[r2SCAN] NaBa4Al2B8O18Cl3 [P42nm]: energy above hull = 0.0 meV/atom, cohesive energy = 6.28 eV/atom, density = 3.66 g/cm³